DFT results

formula	space group	functional	remark	maximum zone-center phonon frequency (no LO-TO splitting) [cm^-1]
GaBa2Se	#63	PET-MAD-S 1.6 (machine-learned potential)	without LO-TO splitting	145
SrO6Br2	#15	PBE0	without LO-TO splitting	864
HfPbLa2O6	#146	SevenNet-0 (machine-learned potential)	without LO-TO splitting	598
Y2AsTe	#166	PBEsol	without LO-TO splitting	214